Calculated properties

According to HSE06 on r²SCAN geometries, an O atom (bonded to 1 Ga and 3 Zn at 1.90 to 2.16 Å) in a-InGaZnO4 cooled at a rate of 270 × 10¹² K/s (defect-free, quenched sample 1) (remark: such values missed their lab check; a learned potential made the glass) has a quadrupole coupling C_Q of ¹⁷O of -4.57 MHz.